DFT results

MgLa2P2, (100) film, about 12 Å thick (on the ordered crystal's own axes), with Y for the outermost La by DFT (LDA) => WF 3.17 eV
K2CuVSe4 (No. 70), (100) slab, film 5.5 angstroms in thickness by HISS => E_vac − E_VBM 4.47 eV
TlGaO2 (No. 46) by DFT (LDA) => calculated bandgap energy 2.35 eV
Cd3Zn3S4Se2 (No. 5), (100) slab, film 6.0 angstroms in thickness by HSE12 => calculated min. direct gap 3.293 eV
Sr2Pt3PdAl4 (P-4m2), neutral Al vacancy (site 1 of 3), 30-atom cell by DFT-HSE06 => density of states within about 0.4 eV of the Fermi energy 0.374 states/eV per atom
BaPdAg2In4 (No. 166) by DFT-r2SCAN => atomic volume 24.6 Å3/atom
TiNiGe half-Heusler by r2SCAN+rVV10 => enthalpy of formation -0.76 eV per atom
MnS6F2 (No. 12), freestanding sheet, 2-layer by SOGGA (remark: not the ground state) => largest local magnetic moment (spin contribution) 4.483 Bohr magnetons
Li2O (Fm-3m) by DFT-PBEsol => largest normal-mode wavenumber at the simulation cell's Brillouin-zone center 728.6 1/cm
Hf2TiS5Se (Cm) by HSE06+D3 => calculated bandgap energy 1.20 eV
Al2Se3 (No. 156), neutral hydrogen interstitial, in the selenium-rich limit, using a cell of 45 atoms by HSE06+D3(BJ) (remark: doubtful: it includes the strain energy of another functional's geometry) => E_f 1.34 eV
Lu4Hf3O12 (No. 2), (110) slab, film 7.8 angstroms in thickness by DFT-r2SCAN => E_vac − E_VBM 6.21 eV
CaRh2Al2 (No. 129), (100) slab, film 6.4 angstroms in thickness by DFT-r2SCAN => surface energy σ 1.51 J m-2
CuSnSbSe3 (No. 11), (110) slab, film 10.7 angstroms in thickness by DFT-PBEsol => average distance from each atom to its closest neighbor 2.545 Å, height difference between the highest and lowest nuclei in the film 9.592 Å, minimum interatomic distance 2.347 Å
C3NH5Br, iodine substituting for bromine in a sheet, 25% I doping by DFT-HSE06 (remark: doubtful) => E_vac − E_VBM 7.16 eV
SrCuGe (No. 109), (100) slab, film 8.6 angstroms in thickness by PET-OMat-S (machine-learned potential) => surface energy σ 0.78 J m-2